Calculated properties

a free-standing (001) film of 8 cation layers cut from polar orthorhombic (Pca21) Hf0.5Zr0.5O2 (polar axis c, Hf and Zr in alternate planes, with 1 × (OH⁻ added on the positive face and H⁺ added on the negative face) per 26 Å² cell) was studied in r²SCAN+rVV10 (remark: not checked against measurements; sensitive to the arrangement of H), where its vacuum level at the polarization's positive face minus that at its negative face equals 0.26 eV.
Within LDA on r²SCAN+rVV10 geometries, a freestanding (111)-oriented ZrO2 thin film 5 cation layers thick, cut from the ferroelectric orthorhombic Pca2_1 phase (polar axis along c, 6 H2O adsorbed on each surface per 46 Å² cell) (remark: not checked against measurements; some molecules are loosely bound and turn easily; sensitive to the arrangement of H) is found to have a vacuum level at the polarization's positive face minus that at its negative face of -2.59 eV.
a free-standing (101) film of 10 cation layers cut from polar orthorhombic (Pca21) HfO2 (polar axis c, bare) was studied in PBEsol on r²SCAN+rVV10 geometries (remark: not checked against measurements; it may have no barrier to the lower form; only metastable), where its vacuum level at the polarization's positive face minus that at its negative face equals -3.25 eV.